Ba1 Ca1 Sb1 in P4/nmm, No. 129 by HSE12s+SOC → density of states within about 0.2 eV of the Fermi energy 1.418 states/eV per atom
Hf3Sb in Pm-3n, on the lattice of Ti3Sb by r2SCAN meta-GGA → lowest optical phonon frequency at Γ (imaginary shown as negative) 105.6 1/cm
Au1 Cs3 S1 Se1 in R3c, No. 161 by DFT (PBEsol) → Debye temperature from elastic wave velocities 102.9 K
Ba1 N2 Ti1 in P4/nmm, No. 129 by WC → theoretical direct band gap 0.761 eV
La1 O6 Y3 in Cm, No. 8 by r2SCAN meta-GGA → highest Gamma-point phonon wavenumber of the calculated cell 590.5 1/cm, alloy formation enthalpy from the P-3m1 parent compounds La2O3 and Y2O3 18.97 meV atom⁻¹
Be1 Hg1 Mg1 S3 in Imm2, No. 44, -1.5% biaxial strain in the (001) plane by HSE06 hybrid DFT → theoretical band-gap energy 2.56 eV
Al3 As6 Ga4 P1 in R3m, No. 160 by MACE-MPA-0 (machine-learned potential) → mean atomic volume 23.1 Å^3/atom
Ir1 Mg1 Pt1 Sc1 in F-43m, No. 216 by DFT (PBEsol) → ⟨vF⟩ 4.495 10⁵ m/s, G_VRH 33.20 GPa, Young's modulus (Voigt–Reuss–Hill average) 93.05 GPa, C11 163.2 GPa, C12 154.1 GPa, C44 90.20 GPa
Ga4 Ge1 Sb2 Se1 in I-42m, No. 121 by PBEsol0 → theoretical band-gap energy 1.28 eV
YNbO4 in F-43m by r²SCAN+D3(BJ) (remark: without LO-TO splitting) → highest Γ-point phonon frequency 961 1/cm; vs experiment: YNbO4 (M fergusonite (monoclinic), C2/c): highest zone-centre phonon = 832 cm⁻¹ (Raman-active modes only, Raman spectroscopy)
MgHg3Zn2S2Se4 in P1 by DFT-LDA → E_form -0.57 eV per atom
Ag1 Cd1 Cu1 Sn1 Te4 in I-4, No. 82 by DFT-LDA → mean atomic volume 30.6 Å^3/atom
B3 Ta1 in C2/m, No. 12 by HSE03+SOC → theoretical band-gap energy 0.00 eV
SrZn2As2 in I4/mmm by r²SCAN+D3(BJ) → theoretical direct band gap 0.842 eV
Ca1 S2 Sn1 in P4/mmm, No. 123, -1.5% biaxial strain in the (001) plane by optB88-vdW → strain energy 5.337 meV atom⁻¹, half-trace of the in-plane stress tensor (compression negative) -2.449 GPa
Al4 Ga1 N5 in I4/m, No. 87 by PET-OMat-S+D3(BJ) (machine-learned potential) → C44 255.3 GPa, isotropic Poisson ratio (VRH) 0.199, vL (polycrystal) 10.23 km s⁻¹, speed of sound (shear waves, polycrystal) 6.272 km s⁻¹, Debye temperature from elastic wave velocities 1011 K